Calculated properties

We ran r2SCAN on BaSnSi₂O₆ [Cmcm] (at 600 K) and found that its median v_g (heat carriers, lowest-κ direction) is 2.2 km/s and its median phonon scattering time for heat-carrying modes in the direction of poorest heat conduction is 5.0 ps.

When BaCrP₂O₇ [P1̄] (at 600 K) is calculated with r2SCAN+U, the median v_g of heat-carrying phonons along the κ_max direction is 1.9 km/s and the median τ of heat-carrying phonons along the κ_max direction is 0.99 ps.

We ran r2SCAN+rVV10 on BaYCuTe3 [Cmcm] (at 600 K) and found that its median v_g of heat-carrying phonons along the κ_max direction is 1.5 km/s and its median τ of heat-carrying phonons along the κ_max direction is 4.9 ps.

We ran r2SCAN on Zn₃ScGaO₆ [R3m] (at 600 K) and found that its median v_g (heat carriers, lowest-κ direction) is 2.5 km/s and its median phonon scattering time for heat-carrying modes in the direction of poorest heat conduction is 21 ps.

We ran r2SCAN+U on MnSnO₄ [Cmmm] (at 300 K) and found that its median v_g (heat carriers, lowest-κ direction) is 3.1 km/s and its median phonon scattering time for heat-carrying modes in the direction of poorest heat conduction is 16 ps.

When β-trigermanium tetranitride [P6₃/m] (at 600 K) is calculated with r2SCAN, the median v_g of heat-carrying phonons along the κ_max direction is 3.2 km/s and the median τ of heat-carrying phonons along the κ_max direction is 9.0 ps.

When MnPS3 [P-31m] (at 300 K) is calculated with r2SCAN+rVV10, the median v_g of heat-carrying phonons along the κ_max direction is 2.9 km/s and the median τ of heat-carrying phonons along the κ_max direction is 12 ps.

We ran r2SCAN+rVV10 on Ba₂ScAlSe₅ [Cmc2₁] (at 300 K) and found that its median v_g (heat carriers, lowest-κ direction) is 1.5 km/s and its median phonon scattering time for heat-carrying modes in the direction of poorest heat conduction is 24 ps.

When Nb₃SBr₇ [P3m1] (at 600 K) is calculated with r2SCAN+rVV10, the median v_g of heat-carrying phonons along the κ_max direction is 2.0 km/s and the median τ of heat-carrying phonons along the κ_max direction is 8.8 ps.

When AlGeTe₃ [P3̄1m] (at 300 K) is calculated with r2SCAN+rVV10, the median v_g of heat-carrying phonons along the κ_max direction is 1.8 km/s and the median τ of heat-carrying phonons along the κ_max direction is 18 ps.

We ran r2SCAN+U+rVV10 on CrRhBr6 [C2] (at 600 K) and found that its median v_g of heat-carrying phonons along the κ_max direction is 1.5 km/s and its median τ of heat-carrying phonons along the κ_max direction is 7.5 ps.

When BaCr(PO4)2 [C2/m] (at 600 K) is calculated with r2SCAN+U, the median v_g (heat carriers, lowest-κ direction) is 2.0 km/s and the median phonon scattering time for heat-carrying modes in the direction of poorest heat conduction is 3.5 ps.

When stillwellite-type barium borophosphate (at 300 K) is calculated with r2SCAN, the median v_g of heat-carrying phonons along the κ_max direction is 2.6 km/s and the median τ of heat-carrying phonons along the κ_max direction is 1.5 ps.

We ran r2SCAN+U on SrMnTeO6 [P312] (at 600 K) and found that its median v_g of heat-carrying phonons along the κ_max direction is 2.4 km/s and its median τ of heat-carrying phonons along the κ_max direction is 5.5 ps.

When Rb₆O₂Se [P31m] (at 300 K) is calculated with r2SCAN+rVV10, the median v_g of heat-carrying phonons along the κ_max direction is 1.1 km/s and the median τ of heat-carrying phonons along the κ_max direction is 8.4 ps.

We ran r2SCAN on SrB2S4 [Cccm] (at 600 K) and found that its median v_g of heat-carrying phonons along the κ_max direction is 4.1 km/s and its median τ of heat-carrying phonons along the κ_max direction is 1.9 ps.